Computed values

Within optB88-vdW//rev-vdW-DF2, the reaction Co(CH3N(CH2)CH2CH2N(CH3)CH3)* → Co* + CH3N(CH2)CH2CH2N(CH3)CH3* on Al/Co-terminated CoAl(110) precovered with 4.4 AlCl per nm² (0.91 nm² cell) (remark: this method puts whole depositions too far uphill) is found to have a ΔE_rxn (species adsorbed separately) of 0.38 eV. Within optB88-vdW//rev-vdW-DF2, CH3C(CH)CH* → CH3C(C)CH* + H*, Al/Cu-terminated θ-CuAl2(101) (remark: not checked against measurements; the surface itself rearranges) is found to have a ΔE_rxn (species adsorbed separately) of 0.19 eV. PF* decomposition into F* + P* on molybdenum/silicon-terminated tetragonal MoSi2(110) was studied in optB88-vdW//rev-vdW-DF2 (remark: not checked against measurements), where its ΔE_rxn (species adsorbed separately) equals -1.42 eV. Within r²SCAN+rVV10, the etch step *Al + *NH2 + HCl(g) → *Al-Cl + NH3(g) (HCl turning NH2 into NH3; once the site has reacted with 1 HCl) on AlN(10-10) surface passivated with one fluorine atom on every top-layer aluminum and one hydrogen atom on every top-layer nitrogen (lateral cell size: 0.93 nm²) (remark: not checked against measurements; includes the relief of any strain from the step before) is found to have a reaction energy from separated reactants to separated products of -0.61 eV and a reaction energy before product desorption (relative to isolated reactants) of -0.53 eV. the reaction SiH2Br* → SiHBr* + H* on Si-terminated HfSi(210) (axes b < c < a) was studied in RPBE//rev-vdW-DF2 (remark: not checked against measurements), where its ΔE_rxn (species adsorbed separately) equals 0.19 eV. the reaction Ni(acac)* → Ni* + acac* on Ni/Si-terminated NiSi(010) (axes b < a < c) (acac: acetylacetonate) was studied in optB88-vdW//rev-vdW-DF2 (remark: this method puts whole depositions too far uphill), where its ΔE_rxn (species adsorbed separately) equals -1.33 eV. SiF3(ads) → SiF2(ads) + F(ads) on the Rh(100) surface was studied in r²SCAN+rVV10//rev-vdW-DF2 (remark: not checked against measurements), where its ΔE_rxn (species adsorbed separately) equals 0.65 eV. Within r²SCAN+rVV10//rev-vdW-DF2, the reaction cyclo[CH2CH2CH2CH2CH]* → cyclo[CH2CH2CH2CHCH]* + H* on Mo/N-terminated β-Mo2N(001) (remark: not checked against measurements) is found to have a ΔE_rxn (species adsorbed separately) of -0.37 eV.